Calculations on ordered Al0.75Ga0.25N (P-43m, no. 215) with DFT-r2SCAN (remark: doubtful: it includes the strain energy of another functional's geometry) yield a mixing energy relative to GaN and AlN in the F-43m structure of -0.205 meV atom⁻¹.